First-principles data

[optB88-vdW//r2SCAN+rVV10] clean tungsten (110) surface, methoxo(methyl)bis(methylcyclopentadienyl)hafnium adsorbed on a full inhibitor layer of 3-hexyne (bound by hexyne → C6H9* + ½ H2; 3.4 per nm²), less one molecule per cell,, simulation cell cross-section 1.48 nm² (remark: not checked against measurements): adsorption energy for molecular (undissociated) adsorption, negative if favourable = -1.16 eV
[rev-vdW-DF2//r2SCAN+rVV10] a-SiO2 slab with 4.1 surface OH per nm², bis(ethylcyclopentadienyl)ruthenium adsorbed on a full inhibitor layer of benzotriazole (bound by benzotriazole + OH* → C6H4N3* + H2O; 2.1 per nm²), less one molecule per cell,, simulation cell cross-section 1.45 nm² (remark: not checked against measurements; a better pose may have been missed; one patch of a glass that a learned potential made; the reference layer relaxed to a lower form; the slab has a lower form): adsorption energy for molecular (undissociated) adsorption, negative if favourable = -0.80 eV
[rev-vdW-DF2//r2SCAN+rVV10] clean TiN(100) surface, MoCl5 adsorbed on a full inhibitor layer of benzotriazole (bound by benzotriazole → C6H4N3* + ½ H2; 5.0 per nm²), less one molecule per cell,, simulation cell cross-section 1.78 nm² (remark: not checked against measurements; it binds more strongly between the inhibitors; its electronic state is in doubt; the adsorbed precursor is ionized, so this holds only at about one per cell): adsorption energy for molecular (undissociated) adsorption, negative if favourable = -0.91 eV
[optB88-vdW//r2SCAN+rVV10] a-HfO2 slab with 6.7 surface OH per nm², tetrakis(tert-butoxo)hafnium adsorbed on a full inhibitor layer of trimethoxy(propyl)silane (bound by Si(nPr)(OMe)3 + H* → SiC5H13O2* + CH4O; 2.5 per nm²), simulation cell cross-section 1.19 nm² (remark: not checked against measurements; crowded by its periodic images; one patch of a glass that a learned potential made): adsorption energy for molecular (undissociated) adsorption, negative if favourable = -1.28 eV
[HSE06-D3(BJ)//r2SCAN+rVV10] model native oxide of Cu: Cu2O(100), bridging OH coverage 5.6 per nm², H2O adsorbed on a full inhibitor layer of acetylacetone (enol) (bound by Hacac + OH* → C5H7O2* + H2O; 2.8 per nm²), simulation cell cross-section 1.43 nm² (remark: r2SCAN+rVV10 missed its lab check on layers' densities and losses): adsorption energy for molecular (undissociated) adsorption, negative if favourable = -0.46 eV
[HSE06-D3(BJ)//r2SCAN+rVV10] β-Si3N4(0001) with 6.0 OH and 6.0 NH per nm², tetrakis(tert-butoxo)hafnium adsorbed, 1.50 nm² cell (remark: not checked against measurements; the slab has a lower form): adsorption energy for molecular (undissociated) adsorption, negative if favourable = -1.08 eV
[optB88-vdW//r2SCAN+rVV10] clean copper (111) surface, RuO4 adsorbed on a full inhibitor layer of butanoic acid (bound by nPrCOOH → C4H7O2* + ½ H2; 6.1 per nm²), less one molecule per cell,, simulation cell cross-section 1.48 nm² (remark: not checked against measurements; it binds more strongly between the inhibitors; the adsorbed precursor is ionized, so this holds only at about one per cell): adsorption energy for molecular (undissociated) adsorption, negative if favourable = -0.85 eV
[r2SCAN+rVV10] a-Al2O3 slab with 7.2 surface OH per nm², W(CO)6 adsorbed on a full inhibitor layer of aniline (bound by aniline + OH* → C6H6N* + H2O; 4.5 per nm²), simulation cell cross-section 1.11 nm² (remark: not checked against measurements; one patch of a glass that a learned potential made; the slab has a lower form): adsorption energy for molecular (undissociated) adsorption, negative if favourable = -0.35 eV
[optB88-vdW//r2SCAN+rVV10] bare Mo(110), HfCl4 adsorbed on a full inhibitor layer of aniline (bound by aniline → C6H6N* + ½ H2; 2.6 per nm²), less one molecule per cell,, 1.54 nm² cell (remark: not checked against measurements): adsorption energy for molecular (undissociated) adsorption, negative if favourable = -2.57 eV
[HSE06-D3(BJ)//r2SCAN+rVV10] a-TiO2 slab with 4.1 surface OH per nm², tetrakis(dimethylamido)titanium adsorbed, simulation cell cross-section 1.46 nm² (remark: not checked against measurements; one patch of a glass that a learned potential made): adsorption energy for molecular (undissociated) adsorption, negative if favourable = -1.93 eV
[RPBE//r2SCAN+rVV10] clean platinum (111) surface, dicarbonyl(cyclopentadienyl)(ethyl)ruthenium adsorbed, simulation cell cross-section 1.07 nm² (remark: not checked against measurements; its electronic state is in doubt): adsorption energy for molecular (undissociated) adsorption, negative if favourable = 0.18 eV
[rev-vdW-DF2//r2SCAN+rVV10] clean ruthenium (0001) surface, (ethylcyclopentadienyl)(pyrrolyl)ruthenium adsorbed on a full inhibitor layer of bis(dimethylamino)dimethylsilane (bound by SiMe2(NMe2)2 → SiC6H17N2* + ½ H2; 1.9 per nm²), less one molecule per cell,, simulation cell cross-section 1.57 nm² (remark: not checked against measurements): adsorption energy for molecular (undissociated) adsorption, negative if favourable = -1.31 eV
[optB88-vdW//r2SCAN+rVV10] a-WO3 with 4.1 OH/nm² (W native oxide model), MoOCl4 adsorbed, simulation cell cross-section 1.46 nm² (remark: not checked against measurements; one patch of a glass that a learned potential made): adsorption energy for molecular (undissociated) adsorption, negative if favourable = -1.02 eV